| compound | space group | functional | c44 [GPa] | VRH Poisson's ratio | longitudinal wave velocity of the polycrystalline aggregate [km s⁻¹] | S-wave velocity of the polycrystalline material [km s⁻¹] | Debye temperature from elastic constants [K] |
|---|---|---|---|---|---|---|---|
| delafossite CuAlO2 | R-3m | PET-OMAD-S (machine-learned potential) | 33.41 | 0.313 | 7.415 | 3.866 | 599.4 |
| La1 Rb1 S2 | R-3m | PET-OMAD-S (machine-learned potential) | 20.42 | 0.266 | 3.755 | 2.120 | 226.6 |